First-principles data

DFT (PBEsol) predicts that monoclinic Mg$_{31}$Ru$_{32}$TlP$_{32}$ (Cm) has a calculated electronic band gap of 0.00 eV.
HSE06+D3 predicts that HgZn4Se5 (R3m) has a calculated smallest valence-to-conduction band separation at the same k-point of 1.33 eV, a calculated band gap with SOC of 1.20 eV, a density of 6.11 g/cm³ and an E$_{compound}$ − E$_{competing}$ phases of 18 meV/atom.
r2SCAN meta-GGA predicts that tetragonal MnAu$_4$(121) surface (I4/m) (remark: on (121), O next to Mn, H to Au) has an E$_a$(H$_2$O* dissociation, r2SCAN) of 1.19 eV, a r²SCAN barrier height E$_b$ for dissociative chemisorption of gaseous H$_2$O of 0.52 eV, a H$_2$O dissociated-state energy with the fragments next to each other (r2SCAN meta-GGA) of 0.21 eV and an energy of the H$_2$O dissociation transition state with the r2SCAN functional of 0.517 eV.
r2SCAN meta-GGA predicts that rhombohedral LiIn(CO$_3$)$_2$ (R-3) has a cell volume per atom of 9.9 Å3/atom.
r2SCAN, with faces that a learned potential relaxed and DFT didn't predicts that BaY2NiO5 (Immm) has an energy of formation of a 5 nm nanocrystal based on surface slabs optimised with an ML potential instead of DFT of -2.922 eV atom⁻¹.
r2SCAN meta-GGA gives WAl6Ge (Pm-3) a density of 5.57 g/cm³, an E$_{compound}$ − E$_{competing}$ phases of 50 meV/atom, a cohesive energy per atom of 4.26 eV atom⁻¹ and an electronic DOS g(E$_F$) of 0.31 per eV per atom.
r2SCAN meta-GGA predicts that LaAl3Ge3 (R-3) has a cell volume per atom of 23.5 Å3/atom.
r2SCAN meta-GGA gives the (100) surface of KNaMg3O4 (P-1) a surface energy per unit area of 0.78 J m⁻².